| crystal | symmetry | case | functional | mean atomic volume [Å3/atom] |
|---|---|---|---|---|
| TiCoAgAl | P4mm | under biaxial strain of -3.6% in the (001) plane | WC | 13.9 |
| GeSi3O8 | Cmmm | +1.6% biaxial strain in the (001) plane | PET-OMAD-S (machine-learned potential) | 8.4 |
| Nb2Mo2Ge3Si5 | Amm2 | - | GGA-PBEsol | 14.4 |
| VNbCB | R3m | - | PW91 | 10.7 |